Calculated properties

According to DFT (r2SCAN), the Mg-Ta-Sn compound MgTaSn in P4/nmm has a principal EFG component Vzz at the Mg site of -1.28 ×10²¹ V/m², a Mg-site field-gradient asymmetry parameter of 0.00, a Mg quadrupolar coupling constant CQ (absolute value) of 6.14 MHz, a highest ν_NQR(Mg) of 1.84 MHz, a principal EFG component Vzz at the Ta site of 14.3 ×10²¹ V/m² and a Ta-site field-gradient asymmetry parameter of 0.00. At the r2SCAN+rVV10 level, the strontium indium arsenide Sr2InAs2 in Cmc21 shows a principal EFG component Vzz at the In site of 2.86 ×10²¹ V/m², an In-site field-gradient asymmetry parameter of 0.92, an In quadrupolar coupling constant CQ (absolute value) of 53.5 MHz and a highest ν_NQR(In) of 8.26 MHz.